## S3 Sc5 Si2 in Cmmm, no. 65
DFT (r2SCAN) results
r2SCAN resistivity of a square wire of width 8 nm at 300 K, including any spin-orbit correction: 37.6 micro-ohm cm
r2SCAN Drude scattering time τ of electrons at 300 K, including any SOC correction: 12.7 fs
phonon-limited resistivity at 77 K from the Ziman formula (r2SCAN, including any spin-orbit correction): 3.88 micro-ohm cm
r2SCAN plasma frequency: 3.42 eV
d ln ρe-ph/dT at T = 300 K (r2SCAN, SOC-corrected where applicable): 0.381 % per K
ρ_max/ρ_min over directions (r2SCAN, SOC-corrected where applicable): 2.26

## Bi1 Ge2 Sc1 Te6 in R3, no. 146, temperature: 600, bands: hse06, carriers: electrons, doping: 19
r2SCAN's bands fitted to HSE06's (with spin-orbit coupling) results
energy gap Eg of the band structure used, at the HSE06+SOC level: 1.44 eV

## AgCu2TaTe4 in P-42m
DFT (r2SCAN) results
bulk modulus B0: 28 GPa

## Bi1 Er1 O12 V2 W2 in P2_1, no. 4
r2SCAN+U results
ΔHf: -2.50 eV atom⁻¹

## B2 Be1 O4 in I-4, no. 82
DFT (r2SCAN) results
ΔHf: -2.64 eV atom⁻¹

## Bi3 Cd1 Li3 Mg2 in Imm2, no. 44
hybrid DFT (HSE06) results
remark: without spin-orbit coupling
computed energy band gap: 0.62 eV

## Au1 Cu1 Si1 Te4 Zn1 in I-4, no. 82, temperature: 600, bands: hse06, carriers: holes, doping: 19
perturbation theory (r2SCAN) results
ε∞ (AMSET input): 12.5

## Nb2 O9 V4 in P-3c1, no. 165
r2SCANh results
computed energy band gap: 1.48 eV

## Ca2 Hg9 Zn8 in R-3m, no. 166, (10-14) surface
DFT (r2SCAN) results
E_surf: 0.49 J/m²

## Mg1 N1 Y3 in Pm-3m, no. 221, (211) surface
DFT (r2SCAN) results
E_surf: 1.34 J/m²

## C2 F21 Hf6 N4 Rb1 in Cm, no. 8
r2SCANh results
mean atomic volume: 15.6 Å³ per atom

## Ca2In in Pnma
DFT (r2SCAN) results
computed energy band gap: 0.00 eV

## As2 Si1 Zn1 in I2_12_12_1, no. 24
r2SCAN+rVV10 results
bulk modulus B0: 80 GPa

## As1 Cu1 K1 Na1 Se4 in I-4, no. 82
DFT (r2SCAN) results
r2SCAN electronic dielectric constant: 7.48

## FeTi3Nb2O12 in Cmmm, gap: HSE06, wavelength: 276, period: 111, width: 33, height: 167
r2SCAN+U with the gap of HSE06, with independent particles results
film n at 276 nm: 2.89
extinction coefficient κ of the film at a wavelength of 276 nm: 1.36

## Na3Li3As2 in P-3m1
Boltzmann equation in r2SCAN results
r2SCAN BTE coherent share of κ_lat at 300 K: 16.00 %
κph anisotropy ratio (max/min, 300 K, r2SCAN-BTE): 1.45
lattice contribution to the thermal conductivity along the least conducting axis at 300 K, calculated by solving the BTE with the r²SCAN functional: 1.37 W m⁻¹ K⁻¹
average phonon linewidth-to-frequency ratio at 300 K from the Boltzmann transport equation with r2SCAN: 3.80 %
r²SCAN-calculated mean κph at 300 K: 1.78 W m⁻¹ K⁻¹

## Al2 N4 Sn1 Zn1 in Pc, no. 7, (210) surface
DFT (r2SCAN) results
remark: may be polar
E_surf: 2.04 J/m²

## As1 Rh1 Te1 in P2_13, no. 198, (110) surface
DFT (r2SCAN) results
E_surf: 1.18 J/m²

## Cd1 Cu2 P8 in P2_1/c, no. 14, temperature: 300, bands: hse06, carriers: holes, doping: 19
strained cells' levels (r2SCAN, without spin-orbit coupling) results
valence-band deformation potential: 1.8 eV

## Ag2 Cd1 Mg2 Te4 in P-3m1, no. 164
r2SCAN+rVV10 results
rigidity modulus: 17 GPa
E: 46 GPa

## Ba1 Cr2 O6 V1 in Cmc2_1, no. 36
r2SCAN+U results
mean atomic volume: 14.1 Å³ per atom

## Ag2 Ge1 O4 Ra1 in I222, no. 23
DFT (r2SCAN) results
bulk modulus B0: 78 GPa

## Pd1 S3 Si1 in C2/m, no. 12
r2SCAN+rVV10 results
rigidity modulus: 13 GPa
E: 34 GPa

## monoclinic La2Ti2O7
r2SCANh results
net spin moment: 0.00 μB per atom

## B1 C8 P1 Si8 in P3m1, no. 156
r2SCAN+rVV10 results
decomposition energy (negative if stable): 35 meV atom⁻¹

## As1 Ga1 Ge8 in R3m, no. 160, temperature: 300
DFT (r2SCAN) results
c-axis phonon thermal conductivity κph at T = 300 K (Boltzmann transport equation, r²SCAN meta-GGA): 37.80 W m⁻¹ K⁻¹

## ω-Zr, (10-11) surface
r2SCAN+D4 results
workfunction: 3.79 eV
experimental value: Zr (hcp, P63/mmc): work function 4.1 eV (298.15 K)

## Ca1 O4 Rh2 in Fd-3m, no. 227
DFT (r2SCAN) results
ΔHf: -1.60 eV atom⁻¹

## Cs2HgGeSe4 in C2/c
hybrid DFT (HSE06) results
computed minimum direct energy gap: 1.80 eV

## Ba11 O24 Ra1 Te4 in I4_1/a, no. 88
hybrid DFT (HSE06) results
computed energy band gap: 5.10 eV

## zinc-blende MgSe in F-43m, no. 216
r2SCAN+rVV10 results
mean atomic volume: 26.0 Å³ per atom

## Ca1 F24 Ni8 in R32, no. 155
DFT (r2SCAN) results
mean atomic volume: 11.8 Å³ per atom